Computed values

DD-PBE0 on HSE06 geometries gives a lutetium-for-hafnium substitution next to a lutetium-for-hafnium substitution in monoclinic HfO₂ [P2₁/c] (charge -1, spin 1/2, about C1 symmetry, nucleus: O with 2 Hf at 2.00 to 2.12 Å and 1 Lu at 2.15 Å, 2.85 Å from the atom with the most spin) (remark: this charge is never the stable one) a ¹⁷O A_iso of -7.95 MHz, an A_dip(¹⁷O) (A∥ = A_iso + 2A_dip) of -6.64 MHz, a quadrupolar coupling constant χ of oxygen-17 of -1.17 MHz and a Voronoi atomic spin population ρ of 0.037 electrons.
r2SCAN on HSE06 geometries predicts that a tantalum-for-zirconium substitution in monoclinic ZrO₂ (charge 0, spin 1/2, about C1 symmetry, nucleus: O with 1 Ta at 2.01 Å and 2 Zr at 2.10 to 2.16 Å, 2.01 Å from the atom with the most spin) (remark: in a test radical the isotropic part was over 25% off the all-electron value) has a ¹⁷O A_iso of 1.21 MHz and an A_dip(¹⁷O) (A∥ = A_iso + 2A_dip) of -2.20 MHz.
r2SCAN on HSE06 geometries gives the hydrogen interstitial next to a nitrogen-for-oxygen substitution in theta-Al₂O₃ (charge +1, spin 1/2, on the O site with 3 Al at a mean 1.79 Å, about C1 symmetry, nucleus: O with 3 Al at 1.75 to 1.89 Å, 2.6 Å from the atom with the most spin) (remark: this charge is never the stable one; in a test radical the isotropic part was over 25% off the all-electron value) a ¹⁷O A_iso of -25.0 MHz and an A_dip(¹⁷O) (A∥ = A_iso + 2A_dip) of -10.9 MHz.
hybrid DFT (HSE06) predicts that an oxygen vacancy defect next to a carbon-for-oxygen substitution in β-Ga₂O₃ [C2/m] (charge -1, spin 1/2, on the O site with 3 Ga at a mean 1.91 Å and the O site with 4 Ga at a mean 2.01 Å, about Cs symmetry, nucleus: O with 3 Ga at 1.89 to 1.93 Å, 7.4 Å from the atom with the most spin) (remark: this charge is never the stable one) has a ¹⁷O A_iso of -3.52 MHz, an A_dip(¹⁷O) (A∥ = A_iso + 2A_dip) of -0.61 MHz, a quadrupolar coupling constant χ of oxygen-17 of 5.48 MHz, a η of 0.24, a Voronoi atomic spin population ρ of 0.004 electrons and a Np↑ − Np↓ in the atom's PAW sphere of 0.003 electrons.